Computed values

## InP, Be-vacancy pair (Be_{In}–V_{P})
hybrid DFT (HSE06) results
(0/2+) CTL above the VBM: 0.55 eV
(0/2+) CTL below the CBM: 0.80 eV